formula & symmetry & system & method & remark & result \\
\hline
SrAsP$_{2}$ & Cm & - & r²SCAN & - & density of states within about 0.4 eV of the Fermi level 0.043 states/eV per atom; energy of mixing from SrP3 and SrAs3 in the C2/m structure 17.04 meV/atom \\
Fe3Pd5 & P4/mmm & (110) surface, 7.6 Å film & r²SCAN & - & net moment 1.44 μB/atom \\
(11$\bar{2}$0) Mg$_{2}$Ag$_{3}$In surface & P$\bar{3}$m1 & film 7.0 angstroms in thickness & DFT-LDA & - & work function 4.44 eV \\
LaZn$_{3}$Si & I4mm & - & HSE & - & density of states within about 0.4 eV of the Fermi level 0.236 states/eV per atom \\
Mn$_{2}$IrCo$_{2}$PdGa$_{2}$ & P$\bar{4}$m2 & - & MS1 & - & net moment 1.18 μB/atom \\
HfZr2NbZn8 & Cm & neutral Zr vacancy (next to 1 Nb, 12 Zn and 3 Zr), 36-atom cell & vdW-DF3-opt1 & - & density of states within about 0.4 eV of the Fermi level 0.810 states/eV per atom \\
Ba$_{4}$GeP & P4/mmm & carbon on the phosphorus site ($\mathrm{C_{P}}$), sublattice concentration 1/4 & AM05 & - & density of states within about 0.4 eV of the Fermi level 0.566 states/eV per atom \\
Zr$_{3}$InC & Pm$\bar{3}$m & - & HSE & - & Poisson's ratio (Hill average) 0.244 \\
TiTaNbMo$_{6}$ & Fmm2 & - & r²SCAN & - & volume 16.1 Å³/atom \\
MgPb$_{4}$Se$_{5}$ & C2/m & - & MACE-MPA-0 (machine-learned potential) & - & lowest optical phonon at the zone centre (negative if imaginary) 36.39 cm⁻¹ \\
(11$\bar{2}$0) WTi$_{2}$VC$_{4}$ surface & R3m & film 7.5 angstroms in thickness & SOGGA & - & density of states within about 0.2 eV of the Fermi level 0.414 states/eV per atom \\
(010) YWN$_{3}$ surface & Ama2 & film 14.5 angstroms in thickness & optPBE-vdW & - & ionization energy 4.98 eV \\
(001) γ-CsPbI$_{3}$ surface & - & film 8.8 angstroms in thickness & HSE12 & doubtful: it includes the strain energy of another functional's geometry & surface energy 0.11 J/m2 \\
Zr$_{3}$AlC$_{2}$ MAX phase & - & magnesium on the zirconium site ($\mathrm{Mg_{Zr}}$) (6-fold site), sublattice concentration 1/24 & r²SCAN+SOC & doubtful: it includes the strain energy of another functional's geometry & substitution energy 3.48 eV \\
(001) LaVO$_{4}$ surface & I4$_{1}$/a & film 8.9 angstroms in thickness & HSE & - & ionization energy 7.81 eV \\
Ba$_{2}$CrO$_{3}$F & P4/nmm & - & HSE & - & largest spin moment on one atom 2.500 μB \\
(110) Ca$_{2}$BiF surface & P2$_{1}$/c & film 10.6 angstroms in thickness & HSE & - & calculated band gap 1.25 eV \\
BeHg$_{3}$Zn$_{2}$Te$_{6}$ & Cm & neutral zinc vacancy ($\mathrm{V_{Zn}}$) (site 2 of 2), 36-site supercell, all Δμ = 0 relative to the elemental phases & GGA-PBEsol & - & defect formation energy 1.65 eV \\
(100) LaPt$_{2}$Zn$_{2}$ surface & I4/mmm & film 8.0 angstroms in thickness & PET-OMAD-S (machine-learned potential) & - & surface energy 1.15 J/m2 \\
SiAsS & P$\bar{1}$ & 2D sheet, 4-layer slab & HLE17 & doubtful: the cell may not be fully relaxed & ionization energy 6.66 eV \\
SrLaAgIn & F-43m & (110) surface, 5.5 Å film & HSE & - & work function 2.92 eV \\
cubic Laves phase TiCo$_{2}$ & - & antimony on the cobalt site ($\mathrm{Sb_{Co}}$), sublattice concentration 1/16 & AM05 & - & density of states within about 0.4 eV of the Fermi level 1.391 states/eV per atom \\
MnTa2S6 & C2/m & sheet, 1 layer & DFT-LDA & - & net moment 0.13 μB/atom \\
LaRhIn$_{2}$ & Cmcm & ruthenium on the rhodium site ($\mathrm{Ru_{Rh}}$), sublattice concentration 1/8 & r²SCAN & - & lattice constant a 4.607 Å; lattice constant b 10.14 Å; lattice constant c 7.954 Å; mean distance from the doped site to its 7 nearest neighbours 2.794 Å; change in volume per atom -0.009 % \\